- gallium indium sulfide (Ga3InS6) (space group R3, No. 146): DFT-PBEsol lowest optical phonon frequency at Γ (imaginary shown as negative) 69.94 cm⁻¹
- 1T-PtTe2, ε_biax = -0.8% in the (0001) plane: DFT-PBEsol (remark: doubtful: it relaxed to a cell whose proportions differ from the given one's by over 8%) lowest optical phonon frequency at Γ (imaginary shown as negative) 107.2 cm⁻¹
- Al2In3As3Sb2 (space group R3m, No. 160): PET-OMat-S+D3(BJ) (machine-learned potential) lowest optical phonon frequency at Γ (imaginary shown as negative) 26.23 cm⁻¹, mean κ_lat (T = 300 K) 4.871 W/m-K, phonon thermal conductivity κph in the plane normal to c at room temperature 6.281 W/m-K, κL,c(300 K) 2.052 W/m-K, Tr(κL)/3 at room temperature with zero isotopic mass variance 4.887 W/m-K
- gallium aluminum nitride (Ga3AlN4) (space group R3m, No. 160), [11-20] axis strained uniaxially by +1.6%: DFT-PBEsol lowest optical phonon frequency at Γ (imaginary shown as negative) 101.8 cm⁻¹
- lithium strontium antimonide (LiSrSb) (space group P-6m2, No. 187): DFT-PBEsol lowest optical phonon frequency at Γ (imaginary shown as negative) 87.24 cm⁻¹
- Cu3NaSSe (space group P3m1, No. 156): DFT-HSE06 lowest optical phonon frequency at Γ (imaginary shown as negative) 47.04 cm⁻¹
- Y4Au3Li (space group P4/mmm), +2.4% biaxial strain in the (001) plane: DFT-r2SCAN lowest optical phonon frequency at Γ (imaginary shown as negative) 30.25 cm⁻¹
- Nb-Pd compound Nb2Pd (space group P4/nmm, No. 129), P = 2 GPa: DFT-r2SCAN lowest optical phonon frequency at Γ (imaginary shown as negative) 71.46 cm⁻¹
- W-Pd compound WPd4 (space group I4/mmm, No. 139): DFT-r2SCAN lowest optical phonon frequency at Γ (imaginary shown as negative) 76.27 cm⁻¹
- D022 Ni3V, [100]–[001] shear strain: +2.25%: DFT-PBEsol lowest optical phonon frequency at Γ (imaginary shown as negative) 209.9 cm⁻¹
- HfMoC (space group P31m): PET-OMat-S (machine-learned potential) lowest optical phonon frequency at Γ (imaginary shown as negative) 84.14 cm⁻¹
- silver lead bromide (Ag2PbBr4) (space group C2/m, No. 12): DFT-PBEsol lowest optical phonon frequency at Γ (imaginary shown as negative) 12.05 cm⁻¹, average high-frequency dielectric constant 4.964, mean long-wavelength refractive index 2.228
- CdAg2GeS4 (space group I-4, No. 82), +2.25% equibiaxial strain in (001), other strain components zero: MACE-MPA-0 (machine-learned potential) lowest optical phonon frequency at Γ (imaginary shown as negative) 36.52 cm⁻¹
- ZnAl3 (space group P-6m2): DFT (LDA) lowest optical phonon frequency at Γ (imaginary shown as negative) 43.62 cm⁻¹
- MgAs2O6 (space group P-31m, No. 162): DFT-PBEsol lowest optical phonon frequency at Γ (imaginary shown as negative) 189.2 cm⁻¹
- Cu3BS4 (space group I-42m, No. 121): DFT-HSE06 lowest optical phonon frequency at Γ (imaginary shown as negative) 104.3 cm⁻¹